Calculated properties

Q: What does r²SCAN give for wurtzite beryllium monosulfide?
A: The formation energy per atom is -1.23 eV atom⁻¹.
Measurements on BeS (F-43m) find a formation enthalpy of -56.1 kcal/mol (298 K).

Q: What does GGA-PBEsol give for LiSrSb (P6_3/mmc, hexagonal)?
A: The me* is 0.35 m₀.

Task: estimate the GGA-PBEsol result for Mg2PbGeN4 (Pmn2_1, orthorhombic) (remark: doubtful: two programs disagree under PBEsol).
Answer: formation energy per atom -0.31 eV atom⁻¹

Task: estimate the DD-RSH-CAM result for Ba2CuO2F (R-3m, rhombohedral).
Answer: calculated band gap 5.40 eV

Task: estimate the PET-OMat-S (machine-learned potential) result for ZrTiNbAu (P4mm, tetragonal).
Answer: lowest zone-center optical phonon frequency (negative if imaginary) 98.49 1/cm

Task: estimate the DFT-LDA result for 10H-SiC (P3m1) (+1% biaxial strain in the (10-10) plane, other dimensions held).
Answer: calculated band gap 1.94 eV
As measured, unstrained SiC (2H, P63mc) has a band gap of 3.2 eV.

Task: estimate the DFT-LDA result for Co3Ge (I4/mmm, tetragonal) (remark: doubtful).
Answer: volume 10.5 Å³ per atom

Q: What does GFN1-xTB (tight binding) give for ordered Ge0.5Si3.5C (R3m, rhombohedral) (at 4 GPa)?
A: The volume is 17.3 Å³ per atom.